Simulation summary

We ran SCAN on ordered Zr0.5Ti0.5N (R-3m) (on the lattice of ZrMoN2) and found that its density of states within about 0.2 eV of the Fermi level is 0.399 states/eV per atom and its mean Fermi velocity is 6.515 10⁵ m/s.

We ran LDA on TaWMo2Se8 (P-6m2) and found that its density of states within about 0.4 eV of the Fermi level is 0.201 states/eV per atom.

We ran PBE+D3(BJ) on ordered InSe0.875S0.125 (Cm) and found that its density is 5.396 g/cm³, its mean distance to the nearest neighbour is 2.637 Å, its lattice constant a is 33.82 Å, its lattice constant b is 4.019 Å, its lattice constant c is 6.956 Å and its β of the conventional cell is 101.9 °.

We ran rev-vdW-DF2 on PbGeSSe (Pm) (+1.2% biaxial strain in the (001) plane) and found that its energy relative to the unstrained cell is 1.893 meV/atom and its mean in-plane stress, positive in tension is 1.066 GPa.